Simulation summary

formula; case; method; remark; result
hydroxylated monoclinic HfO2(-111), with 2.3 terminal OH and 2.3 bridging OH per nm²; "reaction O-H* + HfCl4 → O-HfCl3* + HCl at a full inhibitor layer of (dimethylamino)trimethylsilane (bound by SiMe3(NMe2) + H* → SiC3H9* + C2H7N; 3.1 per nm²), 1.31 nm² cell"; HSE06-D3(BJ)//r2SCAN+rVV10; "not checked against measurements; a higher saddle may lie on the way; an unconfirmed saddle"; "ΔE‡ relative to the separated reactants 2.34 eV; activation barrier from the adsorbed state 2.79 eV; ΔE‡ shift of the TS level by the inhibitor (inhibited − uninhibited, best site on each) 5.00 eV"
TiN(111), with a full layer of O in the places of the next N, and H on one O in three, carrying the product of O-H* + CoCp2 → O-Co(C5H5)* + CpH; reaction Co(C5H5)* + H2 → CoH* + CpH, 0.93 nm² slab cell, gas phase at 10 Pa; transition-state theory on r2SCAN+rVV10; "not checked against measurements; the precursor's own reaction is doubtful; the reference surface isn't in its lowest form"; "activation energy for reaction out of the adsorbed state from the Arrhenius equation at 250 °C 0.68 eV; log₁₀ of the Arrhenius prefactor for the surface reaction starting from the adsorbed state, in s⁻¹, at 250 °C 9.7; log k (base 10, k in s⁻¹) for the surface reaction from the adsorbed state at 250 °C 3.1; log10 of the reverse rate constant in s⁻¹ at 250 °C 11.6; Ea for desorption of the gaseous product (Arrhenius, 250 °C) 1.15 eV; log10 of the attempt frequency for desorption of the volatile product in s⁻¹ at 250 °C 18.2"
amorphous SiO2 with 4.1 OH per nm²; tris(methylcyclopentadienyl)yttrium adsorbed, 1.45 nm² cell; transition-state theory on r2SCAN+rVV10; "not checked against measurements; one patch of a glass that a learned potential made; the slab has a lower form"; "Arrhenius activation energy of molecular desorption at 250 °C 1.29 eV; log10(A_des / s⁻¹) for molecular desorption at 250 °C 19.5; log10 of the first-order rate constant for molecular desorption in s⁻¹ at 150 °C 4.1; log10 of the first-order rate constant for molecular desorption in s⁻¹ at 250 °C 7.1; log10 of the first-order rate constant for molecular desorption in s⁻¹ at 350 °C 9.1; log10 of the first-order rate constant for molecular desorption in s⁻¹ at 450 °C 10.5"
clean (0001) facet of Ru; "reaction [C12H28NSi]* + HfCl4 → Cl* + [C12H28NSi]HfCl3* at a full inhibitor layer of (dimethylamino)dimethyl(octyl)silane (bound by SiMe2(nOct)(NMe2) → SiC12H28N* + ½ H2; 1.9 per nm²), 1.57 nm² supercell"; r2SCAN+rVV10; "not checked against measurements; an unconfirmed saddle"; "ΔE‡ relative to the separated reactants 0.44 eV; activation barrier from the adsorbed state 1.03 eV"
clean (110) facet of W; "reaction C3H7O* + H2O → iPrOH + OH* at a full inhibitor layer of isopropanol (bound by iPrOH → C3H7O* + ½ H2; 4.0 per nm²), 1.48 nm² slab cell, gas phase at 10 Pa"; transition-state theory on rev-vdW-DF2//r2SCAN+rVV10; "r2SCAN+rVV10 missed its lab check on layers' densities and losses; includes a rearrangement of the surface; the top comes before the co-reactant splits"; "activation energy for reaction out of the adsorbed state from the Arrhenius equation at 250 °C 0.20 eV; log k (base 10, k in s⁻¹) for the surface reaction from the adsorbed state at 250 °C 10.1"